DFT results

crystal  case  method  remark  result
bare Mo(110)  reaction MoO2Cl2 → MoO2Cl* + Cl* at a full inhibitor layer of diethyl sulfide (bound by Et2S → C2H5S* + C2H5*; 2.6 per nm²), less one molecule per cell,, 1.54 nm² cell, gas at 10 Pa  transition-state theory on rev-vdW-DF2//r2SCAN+rVV10  not checked against measurements; an upper limit; the reference layer relaxed to a lower form; with estimated vibrations  log10 of the site-normalised net rate (s⁻¹) at 250 °C, parallel reactions not considered 4.2; log10 of the site-normalised net rate (s⁻¹) at 400 °C, parallel reactions not considered 4.2; log10 of the site-normalised net rate (s⁻¹) at 550 °C, parallel reactions not considered 4.1
amorphous HfO2 surface bearing 6.7 OH groups per nm²  reaction [C2H5O]* + Hf(OtBu)4 → OtBu* + [C2H5O]Hf(OtBu)3 (Hf(OtBu)4 = tetrakis(tert-butoxo)hafnium) at a full inhibitor layer of ethanol (bound by EtOH + OH* → C2H5O* + H2O; 5.9 per nm²), 1.19 nm² cell, gas at 10 Pa  transition-state theory on ωB97M-V//r2SCAN+rVV10  not checked against measurements; crowded by its periodic images; from a constrained structure, not a true saddle; in the adsorbed product the ligand only bridges to the surface; one patch of a glass that a learned potential made; the constraint may raise the top; the separated products may be too high; with estimated vibrations  log10 of the site-normalised net rate (s⁻¹) at 150 °C, parallel reactions not considered -27.9; log10 of the site-normalised net rate (s⁻¹) at 250 °C, parallel reactions not considered -24.2; log10 of the site-normalised net rate (s⁻¹) at 350 °C, parallel reactions not considered -21.6
clean Ru(0001) surface  reaction [C6H13S]* + RuO4 → [C6H13S]ORuO3* at a full inhibitor layer of hexanethiol (bound by HexSH → C6H13S* + ½ H2; 5.7 per nm²), 1.57 nm² cell, gas at 10 Pa  transition-state theory on r2SCAN+rVV10  not checked against measurements; each molecule is taken to wait as the bound ion; from a constrained structure, not a true saddle; the adsorbed precursor is ionized, so this holds only at about one per cell; the top may be a constrained point on the way into the layer; with estimated vibrations  log10 of the site-normalised net rate (s⁻¹) at 150 °C, parallel reactions not considered 3.8; log10 of the site-normalised net rate (s⁻¹) at 250 °C, parallel reactions not considered 3.9; log10 of the site-normalised net rate (s⁻¹) at 350 °C, parallel reactions not considered 3.1
amorphous Al2O3 with 7.2 OH per nm²  reaction C8H17S* + H* → OctSH at a full inhibitor layer of 1-octanethiol (bound by OctSH + OH* → C8H17S* + H2O; 4.5 per nm²), 1.11 nm² cell  transition-state theory on HSE06-D3(BJ)//r2SCAN+rVV10  r2SCAN+rVV10 missed its lab check on layers' densities and losses; one patch of a glass that a learned potential made; the loss may only thin the layer; the saddle may be that of another motion; the slab has a lower form  log10 of the site-normalised net rate (s⁻¹) at 150 °C, parallel reactions not considered -0.7; log10 of the site-normalised net rate (s⁻¹) at 250 °C, parallel reactions not considered 2.1; log10 of the site-normalised net rate (s⁻¹) at 350 °C, parallel reactions not considered 3.9; log10 of the site-normalised net rate (s⁻¹) at 450 °C, parallel reactions not considered 5.3